A sheet of C was studied in DFT-PBEsol, where its lattice constant a equals 2.459 Å, its mean distance to the nearest neighbour equals 1.419 Å, its height between the outermost atoms equals 0.000 Å, its shortest distance from C to its first shell of neighbours equals 1.419 Å and its longest distance from C to its first shell of neighbours equals 1.419 Å.
Within r2SCAN+SOC, Sn3CGe2 (P3m1, #156) is found to have a volume of 24.4 Å³ per atom.